{"formula": "InGaZnO4 in a low-density amorphous state at 4.75 g/cm³", "case": "O atom (bonded to 2 In, 1 Ga and 1 Zn; 3.00 Å from the defect) at interstitial H (charge -1; as H on metal; nearest metals Ga at 1.7 Å, Zn at 1.7 Å, Zn at 3.4 Å, In at 3.6 Å and Zn at 3.6 Å)", "xc": "LAK on r2SCAN geometries", "remark": "such values missed their lab check; a learned potential made the glass; usually not the lowest form at this charge", "C_Q (e²qQ/h) of ¹⁷O [MHz]": 2.00}